Task: estimate the r2SCAN meta-GGA result for Ca5CAs2 (space group #14).
Answer: ρ_calc 2.94 g/cc, energy above the convex hull of competing phases 41 meV atom⁻¹ and cohesive energy 3.86 eV atom⁻¹

Q: What does r2SCAN meta-GGA give for PbFe4PoO9 (space group #26)?
A: The ρ_calc is 6.35 g/cc, the energy above the convex hull of competing phases is 35 meV atom⁻¹ and the cohesive energy is 4.76 eV atom⁻¹.

Task: estimate the r2SCAN meta-GGA result for Zn2Co3ReAsS7 (space group #215).
Answer: ρ_calc 5.78 g/cc, energy above the convex hull of competing phases 106 meV atom⁻¹ and cohesive energy 4.01 eV atom⁻¹

Q: What does DFT (PBEsol) give for VMnAu (space group #129)?
A: The ρ_calc is 12.42 g/cc, the energy above the convex hull of competing phases is 186 meV atom⁻¹ and the total density of states (TDOS) at EF is 0.77 per eV per atom.